Calculated properties

1. MgNiO3 (R-3, #148): r2SCAN meta-GGA atomic volume 9.3 Å^3/atom
2. FeInO3 (R32, #155): r2SCAN meta-GGA B0 193 GPa
3. LaMnHfO5 (P4/nmm): r2SCAN+U calculated E_gap 1.42 eV
4. CoFe2ScIn2AlO10 (R3m, #160): r2SCAN+U formation energy -2.28 eV per atom
5. O1-nickel dioxide (P-3m1, #164): r2SCAN+rVV10 atomic volume 9.6 Å^3/atom
6. SiI4 (tetraiodosilane) (I-42m, #121): diffusion Monte Carlo on cohesion (with LDA's fixed nodes, against r2SCAN) DMC correction to the cohesive energy 0.09 eV per atom
7. SrPb2SnTeSe3 (Pmmm, #47): r2SCAN+rVV10 formation energy -0.95 eV per atom
8. NiSc2SbO6 (R-3, #148): r2SCAN+U+rVV10 largest atomic magnetic moment 1.68 μB, magnetization 0.00 T, magnetic energy difference ΔE = E_other − EFM (lowest-energy other order) -2 meV per magnetic atom
9. MnCoIr2 (P4/mmm, #123): r2SCAN meta-GGA theoretical density 15.56 g/cm3, energy relative to competing phases 84 meV atom⁻¹, atomisation energy per atom 5.71 eV per atom, electronic density of states at the Fermi level N(EF) 0.69 per eV per atom
10. Zr2Ta2Os3Zn (R-3m): r2SCAN meta-GGA atomic volume 17.0 Å^3/atom
11. MnFe3B5 (Cmcm): r2SCAN meta-GGA net magnetization 0.00 Bohr magnetons per atom
12. ThMnAl (001) (Imma, #74): r2SCAN meta-GGA surface energy γ 1.45 J m-2
13. Ca2Ni6AlO14 (P21/m, #11): r2SCAN meta-GGA atomic volume 11.6 Å^3/atom
14. MgAg2GePo4 (I-4, #82): r2SCAN meta-GGA formation energy -0.13 eV per atom
15. BaPd3Si5 (R3m, #160): r2SCAN meta-GGA theoretical density 5.72 g/cm3, energy relative to competing phases 21 meV atom⁻¹, atomisation energy per atom 4.71 eV per atom, electronic density of states at the Fermi level N(EF) 0.31 per eV per atom
16. CsK2As (Fm-3m, #225): r2SCAN meta-GGA B0 16 GPa